{"compound": "thermal ALD of CuAl on Al/Cu-terminated η2-CuAl(001) (axes b < c < a) from Cu(P(CH3)3)(acac), then Al(CH3CH(CH2)CH3)3", "system": "doses: 10 Pa for 2 s then 100 Pa for 10 s, with 5 s purges, acac: acetylacetonate", "method": "a mean-field microkinetic model on rev-vdW-DF2 (worse than guessing on published processes)", "remark": "this model missed its lab check; growth from the precursor alone may be false; the model has no sink for the precursor's carbon, so any that stays limits growth; saturation is unsure, as dense layers rebuild the surface; no growth of CuAl, with solid Al2O3 favoured; that may be false, as this functional puts deposition too far uphill; the co-reactant alone keeps depositing its own metal; not yet steady", "net GPC (Al, 200 °C) [atoms/nm²]": 0.00, "net GPC (Cu, 200 °C) [atoms/nm²]": 0.0058}